Calculated properties

formula  case  method  remark  result
amorphous oxide with a metal composition of In:Ga:Zn = 3:1:2  In atom (with a share of the trapped electrons; neighbours O at 2.08, 2.09, 2.14 and 2.14 Å; H at 1.98 Å; nearest metal Zn at 3.11 Å; 1.98 Å from the defect) at an O vacancy holding one H (charge -1; as H on metal; the missing O was bonded to 3 In and 1 Zn; nearest metals In at 1.7 Å, In at 2.1 Å, In at 2.5 Å, In at 2.7 Å and Zn at 3.7 Å)  r2SCAN ΔSCF  not checked against measurements; a learned potential made the glass; it may ionize in a larger cell; metals trap two of the electrons, and in HSE06 such forms are almost never as stable as charge +1; without the cell's charged background, about 0.2 eV higher per unit of positive charge  In 3d core-level shift (CLS) from the mean In binding energy in the pristine film -0.42 eV
amorphous InGaZnO4 of low density (4.75 g/cm³)  In atom (with a share of the trapped electrons; neighbours O at 2.19 and 2.44 Å; nearest metal Zn at 3.35 Å; 2.91 Å from the defect) at an O vacancy holding one H (charge -1; as H on metal; the missing O was bonded to 3 In; nearest metals In at 2.0 Å, In at 2.6 Å, In at 2.9 Å, Zn at 3.1 Å and In at 3.6 Å)  r2SCAN ΔSCF  not checked against measurements; a learned potential made the glass; metals trap two of the electrons, and in HSE06 such forms are almost never as stable as charge +1; without the cell's charged background, about 0.2 eV higher per unit of positive charge  In 3d core-level shift (CLS) from the mean In binding energy in the pristine film 0.12 eV
amorphous In-Ga-Zn oxide (In:Ga:Zn = 5:1:3)  In atom (neighbours O at 2.09, 2.18, 2.27, 2.28 and 2.40 Å; H at 1.78 Å; nearest metal Zn at 2.92 Å; 1.78 Å from the defect) at interstitial H (charge -1; as H on metal; nearest metals In at 1.8 Å, Zn at 1.9 Å, In at 2.7 Å, Zn at 2.8 Å and Zn at 3.6 Å)  HSE06 ΔSCF on r2SCAN geometries  not checked against measurements; a learned potential made the glass; usually not the lowest form at this charge; without the cell's charged background, about 0.2 eV higher per unit of positive charge  In 3d core-level shift (CLS) from the mean In binding energy in the pristine film -0.53 eV
amorphous oxide with a metal composition of In:Ga:Zn = 2:1:1  In atom (with a share of the trapped electrons; neighbours O at 2.13, 2.22, 2.26 and 2.29 Å; nearest metal In at 2.87 Å; 1.71 Å from the defect) at an O vacancy (charge 0; the missing O was bonded to 3 In; nearest metals In at 1.7 Å, In at 1.9 Å, In at 2.3 Å, In at 3.1 Å and Ga at 3.3 Å)  HSE06 ΔSCF on r2SCAN geometries  not checked against measurements; a learned potential made the glass  In 3d core-level shift (CLS) from the mean In binding energy in the pristine film -0.45 eV
amorphous In$_{2}$O$_{3}$ (a-In$_{2}$O$_{3}$)  In atom (with a share of the trapped electrons; neighbours O at 2.10, 2.11, 2.21 and 2.32 Å; nearest metal In at 2.96 Å; 1.51 Å from the defect) at an O vacancy (charge 0; the missing O was bonded to 3 In; nearest metals In at 1.5 Å, In at 2.0 Å, In at 2.3 Å, In at 3.4 Å and In at 3.6 Å)  HSE06 ΔSCF on r2SCAN geometries  not checked against measurements; a learned potential made the glass; it may ionize in a larger cell  In 3d core-level shift (CLS) from the mean In binding energy in the pristine film -0.59 eV
amorphous oxide with a metal composition of In:Ga:Zn = 5:1:6  In atom (neighbours O at 2.08, 2.12, 2.13, 2.15, 2.26 and 2.46 Å; nearest metal Zn at 3.02 Å), sample 4, generated by quenching, no defect introduced  HSE06 ΔSCF on r2SCAN geometries  not checked against measurements; a learned potential made the glass  In 3d core-level shift (CLS) from the mean In binding energy in the pristine film -0.26 eV
Al$_{2}$O$_{3}$ on In$_{3}$GaZn$_{2}$O$_{8}$ (both amorphous)  In atom (bonded to 5 O at 2.05 to 2.18 Å; 2.5 Å from the defect's centre; 5.0 Å into the amorphous In3GaZn2O8 from the interface) at an O vacancy with added F (charge +1; 2.6 Å into the amorphous In3GaZn2O8 from the interface) in a stack  PBEsol ΔSCF on HSE06 geometries  atoms' shifts narrowly missed their lab check; one small model of the interface  In 3d BE shift (reference: mean peak position inside the amorphous In$_{3}$GaZn$_{2}$O$_{8}$, defect absent) 0.29 eV; initial-state contribution to the In 3d core-level shift relative to the mean line position inside defect-free amorphous In$_{3}$GaZn$_{2}$O$_{8}$ 0.25 eV; final-state term in ΔE$_{B}$(In 3d), taking the interior mean of the defect-free amorphous In$_{3}$GaZn$_{2}$O$_{8}$ as zero 0.04 eV
amorphous oxide with a metal composition of In:Ga:Zn = 2:1:2  In atom (with a share of the trapped electrons; neighbours O at 2.10, 2.24, 2.32, 2.39 and 2.43 Å; nearest metal In at 2.83 Å; 2.41 Å from the defect) at interstitial H (charge -1; as a hydroxyl; nearest metals Ga at 2.3 Å, In at 2.4 Å, In at 2.6 Å, Zn at 2.7 Å and In at 2.9 Å)  HSE06 ΔSCF on r2SCAN geometries  not checked against measurements; a learned potential made the glass; metals trap two of the electrons, and in HSE06 such forms are almost never as stable as charge +1; without the cell's charged background, about 0.2 eV higher per unit of positive charge  In 3d core-level shift (CLS) from the mean In binding energy in the pristine film -0.15 eV
amorphous oxide with a metal composition of In:Ga:Zn = 10:1:1  nearest metal to an H on metal at an O vacancy holding one H (charge +1)  LAK ΔSCF on r2SCAN geometries  not checked against measurements; a learned potential made the glass; without the cell's charged background, about 0.2 eV higher per unit of positive charge  avg. ΔBE(In 3d) (11 In sites, vs. mean In BE of the defect-free film) 0.31 eV; In 3d BE shift vs. the defect-free film's In mean (lowest of 11 In sites) 0.10 eV; In 3d core-level shift (CLS) from the mean In 3d BE of the defect-free film, maximum across the 11 sites that are In 0.66 eV; average In 3d binding energy of the 7 sites bonded to 4 O and 1 H minus the average for In in the defect-free film 0.23 eV; average In 3d binding energy of the 3 sites bonded to 5 O and 1 H minus the average for In in the defect-free film 0.40 eV
amorphous oxide with a metal composition of In:Ga:Zn = 4:1:1  metal with a share of the trapped electrons at an O vacancy holding one H (charge -1; with two electrons trapped on metals)  LAK ΔSCF on r2SCAN geometries  not checked against measurements; a learned potential made the glass; without the cell's charged background, about 0.2 eV higher per unit of positive charge; most sites may ionize in a larger cell; some sites aren't minima in HSE06; some sites include a lasting rearrangement of the glass; most sites are probably less stable than at charge +1  avg. ΔBE(In 3d) (13 In sites, vs. mean In BE of the defect-free film) -0.33 eV; In 3d BE shift vs. the defect-free film's In mean (lowest of 13 In sites) -0.82 eV; In 3d core-level shift (CLS) from the mean In 3d BE of the defect-free film, maximum across the 13 sites that are In 0.08 eV; average In 3d binding energy shift of the 3 In atoms coordinated by 3 O, with respect to the In average in the defect-free film -0.23 eV; average In 3d binding energy shift of the 6 In atoms coordinated by 4 O, with respect to the In average in the defect-free film -0.43 eV; average In 3d binding energy shift of the 3 In atoms coordinated by 5 O, with respect to the In average in the defect-free film -0.20 eV
amorphous indium-zinc oxide (1:1 In:Zn)  In atom (neighbours O at 2.08, 2.09, 2.11, 2.13 and 2.16 Å; nearest metal Zn at 3.12 Å; 2.65 Å from the defect) at interstitial H (charge +1; as a hydroxyl; nearest metals Zn at 2.4 Å, In at 2.5 Å, Zn at 2.6 Å, In at 2.7 Å and Zn at 2.7 Å)  HSE06 ΔSCF on r2SCAN geometries  not checked against measurements; a learned potential made the glass; includes a lasting rearrangement of the glass; without the cell's charged background, about 0.2 eV higher per unit of positive charge  In 3d core-level shift (CLS) from the mean In binding energy in the pristine film 0.19 eV
amorphous oxide with a metal composition of In:Ga:Zn = 1:3:2  metal with a share of the trapped electrons at an O vacancy (charge 0)  HSE06 ΔSCF on r2SCAN geometries  not checked against measurements; a learned potential made the glass  In 3d core-level shift (CLS) from the mean In 3d BE of the defect-free film, maximum across the 7 sites that are In 0.05 eV; dispersion (1 s.d.) of indium 3d core-level shifts among the 7 such sites occupied by indium 0.27 eV; avg. ΔBE(Zn 2p) (4 Zn sites, vs. mean Zn BE of the defect-free film) -0.10 eV; Zn 2p BE shift vs. the defect-free film's Zn mean (lowest of 4 Zn sites) -0.17 eV; Zn 2p core-level shift (CLS) from the mean Zn 2p BE of the defect-free film, maximum across the 4 sites that are Zn 0.03 eV; dispersion (1 s.d.) of zinc 2p core-level shifts among the 4 such sites occupied by zinc 0.09 eV